Pd$_4$Au(013) surface (Immm, orthorhombic) by r2SCAN => surface energy γ 1.53 J/m²
Ag$_2$BeSiO$_4$(213) surface (I$\bar{4}$, tetragonal) by r2SCAN => surface energy γ 0.89 J/m²
Ho$_2$Pd$_2$In(211) surface (P4/mbm, tetragonal) by r2SCAN => surface energy γ 1.20 J/m²
Ti$_3$MoIr$_2$(131) surface (Cmmm, orthorhombic) by r2SCAN => surface energy γ 2.56 J/m²
chalcopyrite In$_{0.5}$Ga$_{0.5}$P(110) surface by r2SCAN => surface energy γ 0.79 J/m²
BaSm$_2$FeTe$_5$(213) surface (I4/mcm, tetragonal) by r2SCAN (remark: may be polar) => surface energy γ 0.40 J/m²
Cd$_3$UO$_6$(100) surface (P2$_1$/c, monoclinic) by r2SCAN => surface energy γ 1.00 J/m²
Lu$_3$Pt$_4$(10$\bar{1}$0) surface (R$\bar{3}$, rhombohedral) by r2SCAN => surface energy γ 1.41 J/m²
zircon-type thorium orthogermanate(100) surface by r2SCAN => surface energy γ 0.86 J/m²
pentaniobium trisilicide (Nb$_5$Si$_3$) (I4/mcm, tetragonal), (101) face by PBEsol => surface energy γ 2.81 J/m²
SrPdAl$_6$(100) surface (P4/mmm, tetragonal) by r2SCAN => surface energy γ 1.13 J/m²
Ba$_3$Zn$_2$Al(131) surface (C2/c, monoclinic) by r2SCAN => surface energy γ 0.51 J/m²
Ho2NiAl8 (P4/mmm), (113) surface, no spin by r2SCAN => surface energy γ 1.35 J/m²
LaSc$_2$Si$_4$(100) surface (Immm, orthorhombic) by r2SCAN => surface energy γ 1.06 J/m²
Zr$_2$ZnAl$_3$(11$\bar{2}$3) surface (R$\bar{3}$m, rhombohedral) by r2SCAN => surface energy γ 1.86 J/m²
P$_4$O$_3$S$_6$(100) surface (P2$_1$/m, monoclinic) by r²SCAN+rVV10 => surface energy γ 0.13 J/m²
NaNbO3 (Pna21), (102) surface by r2SCAN => surface energy γ 1.12 J/m²
AlTi$_2$O$_5$(023) surface (Cmcm, orthorhombic) by r2SCAN => surface energy γ 0.95 J/m²
Fe$_5$Ga$_2$Si(100) surface (C2/m, monoclinic) by r2SCAN => surface energy γ 1.55 J/m²
MgPtZn(131) surface (Cmcm, orthorhombic) by r2SCAN => surface energy γ 1.17 J/m²
CaLa$_2$SnO$_6$(10$\bar{1}$4) surface (R$\bar{3}$, rhombohedral) by r2SCAN (remark: perhaps lowered by a distortion) => surface energy γ 0.96 J/m²
Y$_4$Pt$_3$Ga(210) surface (Pm, monoclinic) by r2SCAN => surface energy γ 1.13 J/m²
Bi$_4$MgO$_8$(10$\bar{1}$) surface (P$\bar{1}$, triclinic) by r2SCAN => surface energy γ 0.39 J/m²
Co$_3$Al$_2$Si(10$\bar{1}$2) surface (P$\bar{3}$m1, trigonal) by r2SCAN => surface energy γ 2.08 J/m²
BaNi$_2$P$_2$(001) surface (I4/mmm, tetragonal), spin polarization neglected by r2SCAN => surface energy γ 0.78 J/m²
BaSrZrSnO6 (F-43m), (100) surface by r²SCAN+rVV10 => surface energy γ 1.39 J/m²
HgZn3Se4 (Pmn21), (010) surface by r2SCAN => surface energy γ 0.29 J/m²
Ba3GeO5 (I4/mcm), (112) surface by r2SCAN => surface energy γ 0.77 J/m²
Ag$_3$AsSe$_4$(103) surface (I$\bar{4}$2m, tetragonal) by r2SCAN (remark: perhaps lowered by a distortion) => surface energy γ 0.25 J/m²
YVB$_4$(110) surface (Pbam, orthorhombic) by r²SCAN+rVV10 => surface energy γ 3.04 J/m²
V$_{32}$N$_3$(20$\bar{3}$) surface (P2/m, monoclinic) by r2SCAN => surface energy γ 2.69 J/m²
Ba$_4$InI$_3$(120) surface (P2/c, monoclinic) by r²SCAN+rVV10 => surface energy γ 0.40 J/m²